Task: estimate the r2SCAN+rVV10 result for a C atom (bonded to H and 2 C, and to Mo of the surface; one of 2 alike) of intact adsorbed Pt(MeCp)Me3 on clean Mo(110) (coverage 0.89 per nm²) (remark: partly dissociated, with a bond stretched by over 18%).
Answer: length of the C–H bond 1.09 Å, shortest C–C bond 1.42 Å, maximum C–C bond length 1.46 Å, distance from adsorbate C to the bonded surface Mo atom 2.36 Å and height z (z = 0 at the top heavy atom of the adsorbate-free surface) 2.4 Å

Q: What does r2SCAN+rVV10 give for a C atom (in C9H24HfN3; bonded to 2 H, N and C; one of 3 alike) of the adsorbed product of the step Hf(NEtMe)4 → Hf(NEtMe)3* + NEtMe* on clean m-HfO₂(-111) (coverage 0.76 per nm²) (remark: the product may have lower forms)?
A: The length of the C–H bond is 1.10 Å, the length of the C–N bond is 1.46 Å, the bond length d(C-C) is 1.53 Å and the height z (z = 0 at the top heavy atom of the adsorbate-free surface) is 4.1 Å.

Task: estimate the r2SCAN meta-GGA result for the H–C complex (Hᵢ–C_O) in α-quartz SiO₂ [P3₂21, No. 154] (charge +1, C1 symmetry).
Answer: length of the defect's C-H bond 1.094 Å and net spin magnetic moment 0 Bohr magnetons

Q: What does r2SCAN+rVV10 give for a C atom (in C4H10NSi; bonded to 3 H and C) of reacted SiH3(NEt2) (split into C4H10NSi (on Ru) and 3 × H (on Ru)) on clean Ru(0001) (coverage 0.99 per nm²) (remark: other products may be lower)?
A: The length of the C–H bond is 1.09 Å, the bond length d(C-C) is 1.52 Å and the height z (z = 0 at the top heavy atom of the adsorbate-free surface) is 4.4 Å.

Q: What does r2SCAN+rVV10 give for a C atom (bonded to H and 2 C; one of 4 alike) of intact adsorbed benzotriazole on bare α-Al2O3(0001) (coverage 0.73 per nm²)?
A: The length of the C–H bond is 1.08 Å, the shortest C–C bond is 1.38 Å, the maximum C–C bond length is 1.41 Å and the height z (z = 0 at the top heavy atom of the adsorbate-free surface) is 5.5 Å.

Task: estimate the r2SCAN+rVV10 result for a C atom (bonded to 3 H and In; one of 3 alike) of intact adsorbed InMe3 on bare (100)-oriented silicon surface with asymmetric dimers in a primitive (2×2) pattern (coverage 0.85 per nm²) (remark: at best metastable, as a reacted form is lower).
Answer: length of the C–H bond 1.09 Å, length of the C–In bond 2.21 Å and height z (z = 0 at the top heavy atom of the adsorbate-free surface) 1.9 Å

Task: estimate the r2SCAN+rVV10 result for a C atom (bonded to H and 2 C; one of 2 alike) of intact adsorbed Pt(MeCp)Me3 on clean RuAl(110) (coverage 1.00 per nm²) (remark: partly dissociated, with a bond stretched by over 18%; at best metastable, as a reacted form is lower).
Answer: length of the C–H bond 1.08 Å, shortest C–C bond 1.37 Å, maximum C–C bond length 1.45 Å and height z (z = 0 at the top heavy atom of the adsorbate-free surface) 3.0 Å

Q: What does r2SCAN+rVV10 give for a C atom (in C5HF6O2; bonded to H and 2 C) of reacted hexafluoroacetylacetone (enol) (split into C5HF6O2 (on In and Zn) and H (on O)) on bare a-InGaZnO₄ surface (coverage 0.86 per nm²) (remark: one small patch, and a learned potential made the glass; other products may be lower)?
A: The length of the C–H bond is 1.08 Å, the shortest C–C bond is 1.41 Å, the maximum C–C bond length is 1.42 Å and the height z (z = 0 at the top heavy atom of the adsorbate-free surface) is 0.9 Å.

Task: estimate the r2SCAN+rVV10 result for a C atom (bonded to 3 H and N; one of 4 alike) of intact adsorbed SiMe2(NMe2)2 on clean CoSi₂(111) surface with Si–Co–Si trilayer termination (coverage 0.91 per nm²).
Answer: length of the C–H bond 1.09 Å, length of the C–N bond 1.49 Å and height z (z = 0 at the top heavy atom of the adsorbate-free surface) 2.6 Å